Calculated properties

| formula | system | method | remark | result |
|---|---|---|---|---|
| gaseous BBr3(py) | name: tribromo(pyridine)boron | ωB97M-V without VV10//ωB97X-D3(BJ) | not checked against measurements | mean static electronic polarisability 21.3 Å^3 |
| unsupported (110) nanosheet comprising 6 cationic layers of t-HfO2 (P42/nmc) | indexing cell 3.6 Å × 3.6 Å × 5.2 Å, O-to-NH substitution density of 2 per 26 Å² per side | HSE06 on r2SCAN+rVV10 geometries | not checked against measurements; it may have no barrier to the lower form; sensitive to the arrangement of H; only metastable; the k-mesh can miss a band edge | ionisation energy I (mean of top and bottom faces) 5.12 eV; χ (mean of both faces) 1.46 eV; calculated band-gap energy (counting any surface states) 3.65 eV |
| α-cristobalite SiO2(101) with a single-silanol density of 4.9 nm⁻² | band of the rock of CH3 bonded to N (the 3rd highest in wavenumber of 3 such; 2 modes per cell) at the reacting site after the step O-H* + Mo(NtBu)2(NMe2)2 → O-Mo(NtBu)2(NMe2)* + HNMe2, A_cell = 1.6 nm² | r2SCAN+rVV10 | not checked against measurements; the product may have lower forms | IR intensity per cell with the field normal to the surface 88 km/mol |
| hydrogen-passivated silicon (111) surface outside the reaction site | reaction Si2H6(g) → Si2H5* + H* (dissociative adsorption) at two neighbouring top atoms (bare Si and bare Si), lateral cell area of 1.15 nm² | r2SCAN+rVV10 | - | ΔZPE_ads before reaction 0.01 eV; change in zero-point energy from the separated reactants to the product 0.05 eV |